MS-PBEl gives a neutral Zn vacancy (site 2 of 2) in MgHgZnS3 in P3m1 (48-atom cell, from the pure elements) (remark: doubtful: it includes the strain energy of another functional's geometry) a defect formation energy of 3.69 eV.
SCAN gives a neutral Hf interstitial in Hf5In3 in P63/mcm (32-atom cell, In-rich) (remark: doubtful: it includes the strain energy of another functional's geometry) a defect formation energy of 1.94 eV.
r2SCAN+rVV10 predicts that the neutral Va_{Fe} defect in Fe4Cu3CdO12 in Im-3, #204 (40-atom supercell, elemental reference states) (remark: doubtful: it includes the strain energy of another functional's geometry) has a defect formation energy of 5.59 eV.
DFT-HSE06 gives a neutral As vacancy in CdSiAs2 in P-4m2 (32-atom cell, from the pure elements) (remark: doubtful: it includes the strain energy of another functional's geometry) a defect formation energy of 1.40 eV.